DFT results

rhombohedral ordered Cs0.2Rb0.8F in R-3m was studied in r2SCAN+rVV10, where its magnetic moment equals 0.00 μ_B/atom.
Within r2SCAN+U+rVV10, tetragonal WRb2Br6 in P4/mnc is found to have a magnetic moment of 0.00 μ_B/atom.
Within r2SCAN, tetragonal MgBaLi2N2 in P-4m2 is found to have a magnetic moment of 0.00 μ_B/atom.
monoclinic NO2IrF6 in P2/m was studied in r2SCAN+rVV10, where its magnetic moment equals 0.00 μ_B/atom.
Within r2SCAN+U, monoclinic Co4Ca4O9 in P2/m is found to have a magnetic moment of 0.00 μ_B/atom.
Within PBE, tetragonal GaRh4 in I4/m is found to have a magnetic moment of 0.00 μ_B/atom.
orthorhombic HgAgNa4F8 in Cmmm was studied in r2SCAN, where its magnetic moment equals 0.00 μ_B/atom.
Within r2SCAN, cubic Li2As in Fm-3m is found to have a magnetic moment of 0.00 μ_B/atom.